{"formula": "the aqueous cleavage of the Si-O bond of SiF3-OTi(OH)3 (a cluster model of a silicate of Ti) by water", "case": "3 further explicit waters, in pure water, an alternative to the lowest path found, associative path", "xc": "ωB97M-V/C-PCM//B3LYP-D4", "remark": "this method missed its lab check; the metal has fewer neighbors than in many solids, so may react far more easily than its film; the metal may hold too few waters; forms with a further bridge, which can be much lower, were left out", "ΔG‡(25 °C, largest rise from reactants or any earlier minimum) [kJ/mol]": 57.2}
{"formula": "reaction (MeCp)* → cyclo[C(CH2)CHCHCHCH]* + H* on Hf/N-terminated HfN(100)", "xc": "rev-vdW-DF2", "remark": "not checked against measurements", "ΔE_rxn (species adsorbed separately) [eV]": -0.34}
{"formula": "HZO (HfZrO4)", "sg": "Pc, no. 7", "case": "substitutional scandium on the hafnium site adjacent to substitutional fluorine on the oxygen site (Sc_Hf–F_O), polar orthorhombic phase, Hf and Zr in alternate (001) planes, charge +1, spin 1/2, on the O site with 2 Hf and 1 Zr at a mean 2.11 Å, about C1 symmetry, nucleus: Sc with 6 O at 2.07 to 2.25 Å and 1 F at 2.15 Å, part of the defect, 2.25 Å from the atom with the most spin", "xc": "r2SCAN on HSE06 geometries", "remark": "a lower, rearranged state exists", "atomic spin population (Voronoi partitioning) [electrons]": -0.009}
{"formula": "monoclinic ZrO2", "sg": "P21/c", "case": "interstitial C, net spin 1 μB at charge -3 and 0 μB at charge -4, in a metastable form at charge -4", "xc": "HISS", "remark": "one charge is never the lowest (negative U); the same atoms are lower as another defect; such values missed their lab check", "vertical electron photoionization energy of the defect in charge state -4 [eV]": 2.73}
{"formula": "C2H5 adsorbed on a (0001) ruthenium surface already carrying 4.9 C2H5 per square nanometer", "case": "1.02 nm² cell", "xc": "optB88-vdW//rev-vdW-DF2", "remark": "the same calculation in rev-vdW-DF2 missed its lab check on clean surfaces; the layer has a lower arrangement that the search missed", "ΔE_form (ref. CH4(g) and H2(g)) [eV]": 1.10, "change in adsorption energy relative to the clean surface (positive = weaker binding) [eV]": 0.28}
{"formula": "3C-gallium phosphide", "case": "substitutional antimony on the gallium site (Sb_Ga), charge -1, spin 1/2, about C3v symmetry, nucleus: P with 4 Ga at 2.36 to 2.37 Å, 3.85 Å from the atom with the most spin, mean of 3 alike", "xc": "HSE06 hybrid DFT", "remark": "the isotropic part lacks core polarization", "A_iso(³¹P) [MHz]": 52.1, "³¹P anisotropic hyperfine coupling constant b (A∥ = a + 2b) [MHz]": 1.95}
{"formula": "wurtzite zinc oxide", "sg": "P63mc, no. 186", "case": "substitutional aluminum on the zinc site adjacent to substitutional silver on the zinc site (Al_Zn–Ag_Zn), charge +1, spin 1/2, about C1 symmetry, nucleus: Ag with 4 O at 2.10 to 2.40 Å, part of the defect and with the most spin", "xc": "PBEsol on HSE06 geometries", "atomic spin population (Voronoi partitioning) [electrons]": 0.311}
{"formula": "c-silicon", "case": "interstitial oxygen atom adjacent to a substitutional sulfur dopant (O_i–S_Si), net spin 0 μB at charge +2 and 1 μB at charge +1", "xc": "HISS", "remark": "such barriers missed their lab check, and real ones can be far lower", "classical barrier for hole capture at charge state +1 (configuration-coordinate diagram) [eV]": 0.80, "Marcus hole-capture barrier, q = +1 [eV]": 0.10}